Simulation summary

orthorhombic Ta3Ge4Si2 (C222), (001) surface, 13.3 Å film by PBE → DOS within ~0.2 eV of EF 0.650 states/eV per atom
rock-salt zirconium(III) nitride (Fm-3m), C at the N position, 1 in 16 by r2SCAN (remark: doubtful) → energy of substitution 1.41 eV
SnGeS3Se (P3m1) by PBE+D3(BJ) → computed gap between the highest occupied and lowest unoccupied levels 0.000 eV
tetragonal Ge5SiN8 (I-4), neutral vacancy on the Ge sublattice (site 1 of 2), 28-atom cell by PBE → total spin magnetic moment of the cell 4 μB